DFT results

CsCl-type YTl, r2SCAN-optimized geometry / r²SCAN / ballistic conductance per area (across the (001) plane) 0.378 ×10¹⁵ S/m² / ballistic conductance per area (across the (110) plane) 0.400 ×10¹⁵ S/m² / ballistic conductance per area (across the (111) plane) 0.396 ×10¹⁵ S/m²
fluorinated β-Ga2O3(010), with 2.9 terminal F and 8.7 bridging F per nm², etch step HBr(g) → Br (on 1 Ga) + H (on 1 O) (HBr splitting its H-Br bond, starting over Ga and O), 1.37 nm² cell / transition-state theory on r²SCAN+rVV10 (remark: not checked against measurements; the surface is metastable, as it has a lower form) / log10 of the rate of crossing the barrier in s⁻¹ (from the gas at 1 Torr, per free site, 600 °C) 4.0 / log10 of the rate constant of crossing the barrier in s⁻¹ (from the adsorbed state, 25 °C) 5.3 / log10 of the rate constant of crossing the barrier in s⁻¹ (from the adsorbed state, 250 °C) 8.4 / log10 of the rate constant of crossing the barrier in s⁻¹ (from the adsorbed state, 600 °C) 10.1
ALD surface step BH₃* + Cl* → BH₂* + HCl* on Rh(111) with 6.0 nm⁻² of preadsorbed Cl, periodic surface cell of 1.01 square nanometres / rev-vdW-DF2 (remark: this method missed its lab check on clean surfaces' barriers; the barrier may be too high, as the path starts above the reactants' lowest state; the layer rearranges into a higher form than its reference, and a lower one may exist; only an estimate, as no saddle converged) / activation barrier from the separately adsorbed reactants 1.13 eV / reverse activation barrier from the separately adsorbed products 0.82 eV
a-InGaZnO (In:Ga:Zn = 2:2:1), O atom (neighbours Ga at 1.94 Å (which has 5 O), In at 2.05 Å (4 O), In at 2.17 Å (6 O), In at 2.34 Å (6 O)), quenched, defect-free, sample ID 7 / r²SCAN ΔSCF (remark: not checked against measurements; a learned potential made the glass) / core-level O 1s binding-energy shift (relative to its element's mean in the defect-free film) 0.46 eV
InFI⁻ + I dissociation channel of electron attachment to an isolated InFI₂ molecule / PBE0-D3(BJ)//ωB97X-D3(BJ) (remark: not checked against measurements) / thermochemical threshold energy at 0 K -0.60 eV
Ru (0001), bare, pinacolborane adsorbed, 1.01 nm² periodic slab model / optB88-vdW//r²SCAN+rVV10 (remark: not checked against measurements) / molecular adsorption energy (negative if bound) -0.59 eV
platinum dialuminide (Fm-3m), Fᵢ defect, F incorporated from HF with loss of H₂, at its preferred site coordinated to 2 Al and 1 Pt / PBEsol on rescaled r²SCAN geometries (remark: not checked against measurements; a lower, broken-up form of the interstitial isn't counted) / solution energy (without zero-point energy) 1.33 eV / solution energy (with zero-point energy from r2SCAN) 1.27 eV
C36 NbZn2 (P63/mmc), r2SCAN structure / r²SCAN + Boltzmann transport with a constant mean free path (remark: this method missed its lab check; the mean Hall coefficient's sign depends on the scattering that is assumed; the bands' parts of the mean Hall coefficient nearly cancel, so unequal scattering could change even its sign) / ordinary weak-field Hall coefficient at 295 K (negative if electron-like) (field along a) 6.34 ×10⁻¹⁰ m³/C / ordinary weak-field Hall coefficient at 295 K (negative if electron-like) (field along c) -1.64 ×10⁻¹⁰ m³/C / ordinary weak-field Hall coefficient at 295 K (negative if electron-like) (averaged over directions) 3.68 ×10⁻¹⁰ m³/C